Q: What does DFT-PBE give for Rb2LaIO6 [Fm-3m]?
A: The density is 5.46 g/cm³, the energy above competing phases is -37 meV/atom and the cohesive energy is 4.21 eV/atom.

Task: estimate the r²SCAN+U result for TlVCl3 [Pm-3m].
Answer: density 4.87 g/cm³ and energy above competing phases 32 meV/atom